DFT results

Calculations on Ge on Al's site next to Si on Al's site in alpha-Al2O3 (R-3c) (charge -2, C3 symmetry) with RPBE at r2SCAN's lattice yield an average Si–O bond length over 3 bonds to the defect Si of 1.640 Å.